DFT results

r2SCAN+rVV10 run on silanol-terminated SiO2 (α-cristobalite, (101) face) with 4.9 single ≡Si–OH sites per nm², Cl atom (in C6H18ClInSbSi2; bonded to In; accepting an H bond from O) of the adsorbed product of the step O-InCl2* + Sb(SiMe3)3 → O-InCl(Sb(SiMe3)2)* + SiMe3Cl (earlier: InCl3 monomer binds at O-H and loses Cl as HCl), adsorbed at a surface density of 0.61 × 10¹⁴ per cm² (remark: the product may have lower forms) finished: interatomic distance between bonded Cl and In atoms = 2.39 Å, H···A hydrogen-bond length (accepted from O) = 2.19 Å, Δz above the uppermost heavy atom of the adsorbate-free surface = 1.9 Å
r2SCAN+rVV10 run on initially bare Ta(110), after adsorbing 13.0 O per nm², removal of one surface atom as Ta(g), 0.92 nm² cell (remark: not checked against measurements; an upper bound) finished: energy cost of removal at the easiest site found, with any ligands abstracted from the surface = 8.43 eV
HSE06 hybrid DFT run on an O vacancy with added 2 H near the interface of Si4O5N2 on Si(001), 0.6 Å into the Si from interface 2 (remark: one site in one model; a nearby site is lower; a lower state of another sort isn't counted; not checked against measurements) finished: energy released on binding 2 free H atoms at constant charge 0 = 4.41 eV, E_bind (positive = bound) referenced to 2 H atoms in vacuum, E_F = E_V of Si = 4.41 eV, binding energy relative to 2 free H atoms (positive if bound), Fermi level at mid-gap of Si = 4.41 eV, binding energy relative to 2 free H atoms (positive if bound), Fermi level at the CBM of Si = 4.41 eV
r2SCAN with semicore states run on amorphous In-Ga-O with In:Ga = 1:1, O atom (bonded to 1 In and 2 Ga at 1.82 to 2.16 Å), pristine, quenched model 5 (remark: such values missed their lab check; a learned potential made the glass) finished: ¹⁷O QCC (C_Q) = 3.55 MHz
r2SCAN with half a core hole run on amorphous Ga-Zn-O with Ga:Zn = 2:1, O atom (neighbours Ga at 1.88 Å (which has 4 O), Ga at 1.88 Å (4 O), Ga at 2.03 Å (5 O); 3.34 Å from the defect) at an O vacancy (charge 0; the missing O was bonded to 2 Ga and 2 Zn; nearest metals Zn at 2.1 Å, Ga at 2.2 Å, Ga at 2.2 Å, Zn at 2.3 Å and Ga at 3.5 Å), broadening of 1 eV, energy axis shifted so the ZnO peak matches experiment (remark: not checked against measurements; a learned potential made the glass) finished: O K-edge absorption cross section at the 1st of 2 peaks = 1.18 Mb, peak absorption cross section at the oxygen K edge (2nd peak out of 2) = 1.19 Mb
optB88-vdW//rev-vdW-DF2 run on elementary step CH3OH(ad) → CH3O(ad) + H(ad) on acac-modified Rh(211) (ligand density 1.7 nm⁻²), 1.78 nm² cell, acac: acetylacetonate (remark: the same calculation in rev-vdW-DF2 missed its lab check on clean surfaces' barriers; the barrier may be too high, as the path starts above the reactants' lowest state) finished: forward barrier E_a,fwd, referenced to the adsorbed reactant = 0.87 eV, reverse reaction barrier with respect to separately adsorbed products = 1.15 eV
harmonic transition-state theory on r2SCAN+rVV10//rev-vdW-DF2 run on elementary step RuOF4* → RuOF3* + F* on C2H5-covered Ru(0001) with 4.9 preadsorbed C2H5 per nm², slab cell with a surface area of 1.02 nm² (remark: the same calculation in rev-vdW-DF2 missed its lab check on clean surfaces' barriers; the layer has a lower arrangement that the search missed; the layer rearranges into a higher form than its reference, and a lower one may exist; the search may have missed a lower arrangement of the layer; the barrier may be far too high, as the top wasn't joined to the reactant; any barrier to entering the layer is left out; no saddle, as the path falls straight to the products; may be too fast, as any rise to the separated fragments isn't counted) finished: common logarithm of the reaction probability per surface collision from the gas phase at 300 °C, layer blocking not included = 0.0
optB86b-vdW run on bilayer of HfSSe (S-Hf-Se from the bottom) on HfSSe (Se-Hf-S from the bottom) in AcB BaC stacking, site letters run upward through the stack, cations lowercase and anions uppercase (remark: not checked against measurements; sensitive to the choice of valence shells) finished: energy relative to AcB CbA stacking = 50.10 meV per unit cell, interlayer spacing d (between the facing atomic planes) = 3.496 Å
rev-vdW-DF2//r2SCAN+rVV10 run on initially clean GaAs(110) after adsorption of 11.8 F atoms per nm², removal of one surface atom as AsF3(g), 1.35 nm² slab cell (remark: not checked against measurements; a rebuilt layer, which a real surface needn't reach; an upper bound) finished: energy cost of removal at the easiest site found, with any ligands abstracted from the surface = 2.68 eV
r2SCAN meta-GGA run on dangling bond on a Si atom back-bonded to three Si atoms, with H added, near the interface between HfSiO4 and Si(001), 0.6 Å inside the Si from interface 2, where its bottom (001) surface meets HfSiO4 (remark: one site in one model; a lower structure may be missing; the same calculation in HSE06 missed its lab check) finished: E(products) − E(reactants) for passivation by atom exchange with molecular H2, with ε_F at silicon midgap = -1.13 eV
DFT (PBEsol) run on TiN(111) (1 ML NH on the next-layer N sites), band of the antisymmetric Mo-O stretch of O bonded to Mo (one mode per cell) at the reacting site after the step N-H* + MoO2Cl2 → N-MoO2Cl* + HCl, 0.9 nm² per periodic cell (remark: an idealized termination; the product may have lower forms) finished: average length of the bonds undergoing the stretching vibration = 1.717 Å
r2SCAN molecular dynamics run on (111) face of silicon with every top atom singly terminated by hydrogen and a subsequent HF loading of 3.5 nm⁻², recoil ejection of SiH2F from the surface, 1.15 nm² cell, 0 K, one simulation of a 4.737 eV kick along the outward normal to the whole SiH2F unit, which is anchored by 1 Si-Si bond and whose Si sits 0.64 Å below the top atom finished: magnetic moment summed over the atomic spheres of the SiH2F at 13.3 fs = 0.00 μB, magnetic moment summed over the atomic spheres of the SiH2F at 26.8 fs = 0.00 μB, magnetic moment summed over the atomic spheres of the SiH2F at 41.8 fs = 0.00 μB, magnetic moment summed over the atomic spheres of the SiH2F at 61.3 fs = 0.00 μB, magnetic moment summed over the atomic spheres of the SiH2F at 91.3 fs = 0.24 μB, magnetic moment summed over the atomic spheres of the SiH2F at 139.3 fs = 0.38 μB
harmonic transition-state theory on rev-vdW-DF2 run on scission of surface-bound CHC into surface-bound CH and a carbon adatom on the Al termination of Ni2Al3(10-11) (remark: this method missed its lab check on barriers) finished: lg(k_fwd/s⁻¹) at 200 °C = -1.3, lg(k_fwd/s⁻¹) at 300 °C = 1.2, lg(k_fwd/s⁻¹) at 400 °C = 2.9, log10 of the backward rate constant in site⁻¹ s⁻¹ at 300 °C and unit coverages = -12.2
PBEsol ΔSCF on r2SCAN geometries run on m-HfO2, V_O-La_Hf associate, charge -1, on the O site with 3 Hf at 2.04 to 2.14 Å, atom: Hf with 6 O at 2.08 to 2.34 Å, 2.0 Å from the defect (remark: such values missed their lab check, which had only other elements; the frozen core may make Hf's shifts 10 to 20% too large) finished: change in hafnium 4f binding energy from its perfect-crystal value = -0.68 eV
RPBE-D3//r2SCAN+rVV10 run on ZnEt2 adsorbed on fluorinated α-Al2O3(0001), with 5.1 terminal F and 5.1 bridging F per nm², coverage 0.73 × 10¹⁴ cm⁻², molecular state (remark: not checked against measurements; at best metastable, as a reacted form is lower in r2SCAN+rVV10; a bond of the surface opens) finished: adsorption energy E_ads (negative = exothermic) = -0.50 eV
HSE06 + one-dimensional multiphonon theory run on wurtzite GaN (space group P63mc), Fe on Ga's site next to a vacancy of N, net spin 5 μB at charge +3 and 4 μB at charge +2, in a metastable form at charge +2 (remark: other routes probably dominate; the repulsion is overstated; such values missed their lab check badly, and real capture can be far faster) finished: hole-capture cross section of the +2 charge state at room temperature, direct multiphonon process = 7.7e-23 cm², hole-capture cross section of the +2 charge state at 450 K, direct multiphonon process = 8.8e-22 cm², direct multiphonon rate coefficient for hole capture at room temperature into the defect with initial charge q = +2 = 7.7e-16 cm³/s, activation energy of the hole capture cross section near 300 K for charge state +2 = 0.18 eV
RPBE run on Ge3N4 (space group P63/m, hexagonal), β-Si3N4 prototype finished: unit cell dimension a = 8.175 Å, unit cell dimension c = 3.131 Å
rev-vdW-DF2 run on reaction TiBr4* → TiBr3* + Br* on Al-terminated γ-TiAl(110) precovered with 6.6 C2H5 per nm², slab cell with a surface area of 1.37 nm² (remark: this method missed its lab check on clean surfaces' barriers; the surface itself rearranges; the program warned about an electronic state; the barrier may be too high, as the path starts above the reactants' lowest state; the layer rearranges into a higher form than its reference, and a lower one may exist; may include a further rebuilding of the surface) finished: forward barrier E_a,fwd, referenced to the adsorbed reactant = 2.07 eV
r2SCAN+rVV10 run on polar orthorhombic ZrO2 (space group Pca2₁), +3% biaxial strain relative to the polar phase's (101) plane, lowest-energy orientation for this phase (remark: not checked against measurements) finished: total energy difference with respect to the Pca2_1 ferroelectric film = 0.0 meV per formula unit
r2SCAN+rVV10 run on hexafluorobutadiene adsorbed on fluorinated rutile TiO2(110), with 5.2 terminal F and 5.2 bridging F per nm², coverage 0.87 per nm², intact (remark: the gap nearly closes, so it's sensitive to the cell and method; the surface is metastable, as it has a lower form) finished: nearest nonbonded approach of adsorbate C to surface F = 2.81 Å, largest change in C–C bond distance upon adsorption = 0.021 Å, largest C-F bond length change upon adsorption = -0.016 Å
r2SCAN meta-GGA run on amorphous In-Ga-Zn-O (In:Ga:Zn = 1:4:1), In atom (bonded to 5 O; 3.61 Å from the defect) at an O vacancy holding one H (charge +1; as H on metal; the missing O was bonded to 2 Ga; nearest metals Ga at 1.8 Å, Ga at 2.4 Å, Zn at 2.7 Å, Ga at 2.9 Å and Zn at 3.0 Å) (remark: such values missed their lab check, which had only other elements; a learned potential made the glass) finished: ¹¹⁵In NMR quadrupolar coupling parameter C_Q = 137 MHz, EFG asymmetry parameter η = 0.70
harmonic transition-state theory on optB88-vdW//rev-vdW-DF2 run on reaction Al(CH3CH(CH2)CH3)F2* → Al(CH3CH(CH2)CH3)F* + F* on Al-terminated D023-ZrAl3(110) (remark: the same calculation in rev-vdW-DF2 missed its lab check on barriers) finished: lg(k_fwd/s⁻¹) at 200 °C = 8.1, lg(k_fwd/s⁻¹) at 300 °C = 9.0, lg(k_fwd/s⁻¹) at 400 °C = 9.6, log10 of the backward rate constant in site⁻¹ s⁻¹ at 300 °C and unit coverages = 11.1, log10 of the reaction probability per incident gas molecule at 300 °C = 0.0
transition-state theory on PBEsol run on single Hf adatom on the Pd(100) surface (remark: the same calculation in r2SCAN+rVV10 missed its lab check on barriers; the prefactor is assumed, and may be tenfold off) finished: surface exchange rate per path for the adatom at 25 °C = 210 s⁻¹, surface exchange rate per path for the adatom at 100 °C = 22000 s⁻¹, surface exchange rate per path for the adatom at 250 °C = 4.4e+06 s⁻¹, surface exchange rate per path for the adatom at 400 °C = 8.3e+07 s⁻¹
HSE06 hybrid DFT run on In_S point defect in suspended monolayer 1T-HfS2 (remark: a further charge may be stable) finished: stable charge state at midgap Fermi level = 2 e, maximum stable defect charge q_max = 2 e, stable charge state, min. = 0.00 e
r2SCAN+rVV10 run on cristobalite-like GeSe2 (space group I-42d, tetragonal), Ni_Ge (remark: this charge state isn't settled) finished: nearest-neighbor Ni-Se distance (charge state +1) = 2.27 Å, nickel displacement from the lattice site in the +1 charge state = 0.03 Å, nearest-neighbor Ni-Se distance (charge state 0) = 2.27 Å, nickel displacement from the lattice site in the 0 charge state = 0.05 Å
r2SCAN+rVV10 run on Fe_4 adsorbed on pristine CoSi2(111) with an outermost Si-Co-Si trilayer, minimum-energy piled-up or vertical arrangement finished: min. d(Fe–Fe), intracluster = 2.25 Å, shortest interatomic distance to Si in the surface = 2.28 Å, sum of the Bader charges of the cluster atoms = 0.64 e, sum of the Hirshfeld spin moments of the cluster atoms = 11.5 μB, cluster adhesion energy referenced to the unrelaxed gas-phase cluster in its supported shape (positive means bound) = 8.97 eV
LAK on r2SCAN geometries run on amorphous In-Zn-O with In:Zn = 5:1, O atom (bonded to 3 In; to 4 In without the defect; 2.67 Å from the defect) at interstitial H (charge -1; as H on metal; nearest metals In at 1.8 Å, In at 1.9 Å, In at 3.0 Å, In at 3.5 Å and Zn at 3.6 Å) (remark: such values missed their lab check; a learned potential made the glass; usually not the lowest form at this charge) finished: ¹⁷O QCC (C_Q) = 4.40 MHz
r2SCAN+rVV10 run on B2H6 on freestanding 1L-WSe2, coverage 0.66 × 10¹⁴ cm⁻², molecular state finished: nearest nonbonded approach of adsorbate H to surface Se = 3.04 Å, largest B-H bond length change upon adsorption = 0.003 Å
r2SCAN meta-GGA run on Si2CN4 (space group Aea2, orthorhombic), Fe_Si finished: Bader charge of the Fe atom in charge state 0 = 1.64 e, Bader charge of the Fe atom in charge state -1 = 1.64 e, Bader charge of the Fe atom in charge state -2 = 1.30 e
r2SCAN meta-GGA run on H-decorated O vacancy near the interface of amorphous Al2O3 on amorphous SiO2, depth in a-Al2O3 = 1.2 Å, relative to interface 2 (remark: one site in one model; not checked against measurements) finished: E_bind of H (isolated-atom reference, positive = stable against loss of the atom), same charge +1 with and without the atom = 4.10 eV, E_bind of H (isolated-atom reference, positive = stable against loss of the atom), same charge 0 with and without the atom = 1.60 eV, E_bind of H (isolated-atom reference, positive = stable against loss of the atom), same charge -1 with and without the atom = 3.27 eV, dissociation energy for release of a free H atom, E_F = E_CBM of a-Al2O3 = 3.27 eV
r2SCAN+rVV10//rev-vdW-DF2 run on reaction SiH3Cl* → SiH3* + Cl* on Si-terminated tetragonal MoSi2(112) precovered with 3.6 (Cp) per nm², slab cell with a surface area of 1.65 nm² (remark: the same calculation in rev-vdW-DF2 missed its lab check on clean surfaces' barriers; the barrier may be too high, as the path starts above the reactants' lowest state; the layer rearranges into a higher form than its reference, and a lower one may exist; the search may have missed a lower arrangement of the layer; the clean surface's cell may differ in width) finished: E_TS(covered) − E_TS(clean), both relative to the gas phase = 0.93 eV
HSE06 hybrid DFT run on an O vacancy holding one H in amorphous InGaZnO4, mean over 3 sites with 1 In + 2 Ga + 1 Zn around the site (remark: a learned potential made the glass; not checked against measurements; the RPA puts such levels lower in energy; some of its traps are shallow in r2SCAN, and may ionise in a larger cell; leaves out sites that trap nothing; at some sites another trap is over 1 eV lower) finished: (+1/-1) transition level below the conduction band = -0.85 eV, trap depth below E_C of the (+1/-1) level, after any downhill migration hop in each charge state = -0.89 eV